Calculated properties

| formula | symmetry | method | remark | enthalpy of mixing ΔH_mix from the Fm-3m end members Cs2SnCl6 and Cs2SnBr6 [meV/atom] |
|---|---|---|---|---|
| Cs2SnBr2Cl4 | I4/mmm | HSEsol | doubtful: it includes the strain energy of another functional's geometry | 3.347 |